Computed values

According to MACE-MPA-0+D3(BJ) (machine-learned potential), BiSb3Se4Cl4 (space group Cm) has a cell volume per atom of 29.1 Å3/atom. At the HSE06 level, Ba2LaTaO6 (space group R-3) shows a theoretical maximum bandgap in the neighbourhood of the Fermi energy of 5.068 eV and a theoretical E_LUMO − E_HOMO of 5.068 eV. At the SOGGA11 level, Rb2CoSe2 (space group Ibam) (remark: not the ground state) shows a maximum local spin moment of 2.276 Bohr magnetons. According to SCAN+rVV10, BaCuBSe3 (space group C2/m) has a theoretical bandgap of 1.17 eV. According to r²SCAN+rVV10, a cadmium substitutional on gallium (Cd(Ga)) (site 3 of 4) in CaNi4Ga8 (space group C2/m) (substituted fraction x = 1/16) has a density of states N(E) averaged over approximately E_F ± 0.4 eV of 0.355 states/eV per atom. At the rev-vdW-DF2 level, a selenium substitutional on tellurium (Se(Te)) (site 8 of 8) in TiHf2NbTe8 (space group P1) (substituted fraction x = 1/16) shows a density of states N(E) averaged over approximately E_F ± 0.4 eV of 0.501 states/eV per atom. According to r2SCAN, a neutral sodium self-interstitial (Na(i)) in Na2LiIrCl6 (space group R3) (calculated in a cell of 40 atoms) has a largest displacement magnitude among host-lattice atoms of 0.181 Å. At the SevenNet-l3i5 (machine-learned potential) level, Sr2PbSnO (space group P4/mmm) shows a K_0 of 43 GPa.